First-principles data

When PbSiO3 (Pnma) is calculated with DFT (r2SCAN), the theoretical density is 6.17 g cm⁻³, the energy relative to competing phases is 25 meV per atom and the crystal binding energy relative to isolated atoms is 5.55 eV atom⁻¹. In experiments on PbSiO3 (phase not stated), the density is 6.49 g/cm³ (given as specific gravity).
When LaRuSi (P4/nmm) is calculated with r²SCAN+rVV10, the theoretical density is 6.98 g cm⁻³, the crystal binding energy relative to isolated atoms is 6.08 eV atom⁻¹ and the total density of states (TDOS) at E_F is 0.73 per eV per atom.
When tetragonal LaRhCuSn₂ (P4/nmm) is calculated with DFT (r2SCAN), the theoretical density is 8.27 g cm⁻³, the energy relative to competing phases is 11 meV per atom, the crystal binding energy relative to isolated atoms is 4.60 eV atom⁻¹ and the total density of states (TDOS) at E_F is 0.47 per eV per atom.
We ran DFT (r2SCAN) on orthorhombic Ba₂ZnO₃ (Immm) and found that its theoretical density is 6.11 g cm⁻³, its energy relative to competing phases is 123 meV per atom and its crystal binding energy relative to isolated atoms is 4.68 eV atom⁻¹.
When tetragonal BiTh₂N₂ (I4/mmm) is calculated with DFT (r2SCAN), the theoretical density is 9.94 g cm⁻³, the energy relative to competing phases is -171 meV per atom, the crystal binding energy relative to isolated atoms is 6.47 eV atom⁻¹ and the total density of states (TDOS) at E_F is 0.16 per eV per atom. When it is measured, the density is 10.3 g/cm³ (U2N2Sb type, body-centered tetragonal, X-ray density).
When tetragonal HgBe₁₄S₁₅ (I-4) is calculated with DFT (r2SCAN), the theoretical density is 2.96 g cm⁻³ and the energy relative to competing phases is 30 meV per atom.
We ran r²SCAN+rVV10 on RhTe (P63/mmc) and found that its theoretical density is 9.69 g cm⁻³, its energy relative to competing phases is 50 meV per atom, its crystal binding energy relative to isolated atoms is 4.52 eV atom⁻¹ and its total density of states (TDOS) at E_F is 0.57 per eV per atom.
We ran DFT (r2SCAN) on tetragonal RbNa₂BaH₅ (P4/mmm) and found that its theoretical density is 2.60 g cm⁻³, its energy relative to competing phases is 28 meV per atom and its crystal binding energy relative to isolated atoms is 2.22 eV atom⁻¹.
When Zr2TlN (P63/mmc) is calculated with r²SCAN+rVV10, the theoretical density is 9.50 g cm⁻³, the energy relative to competing phases is -33 meV per atom, the crystal binding energy relative to isolated atoms is 5.95 eV atom⁻¹ and the total density of states (TDOS) at E_F is 0.42 per eV per atom. Measurements on it find a density of 9.6 g/cm³ (M2AX (211 MAX phase), theoretical density from lattice parameters).
We ran r²SCAN+rVV10 on hexagonal BaPdAu (P6₃/mmc) and found that its theoretical density is 9.17 g cm⁻³, its energy relative to competing phases is 69 meV per atom, its crystal binding energy relative to isolated atoms is 4.14 eV atom⁻¹ and its total density of states (TDOS) at E_F is 0.34 per eV per atom.
When Mg₂Ni₃Si Laves phase is calculated with DFT (r2SCAN), the theoretical density is 5.41 g cm⁻³, the energy relative to competing phases is -35 meV per atom, the crystal binding energy relative to isolated atoms is 4.12 eV atom⁻¹ and the total density of states (TDOS) at E_F is 0.37 per eV per atom.
We ran DFT (PBE) on TiMo2 (I4/mmm) and found that its theoretical density is 8.37 g cm⁻³, its energy relative to competing phases is -30 meV per atom, its crystal binding energy relative to isolated atoms is 6.12 eV atom⁻¹ and its total density of states (TDOS) at E_F is 0.74 per eV per atom.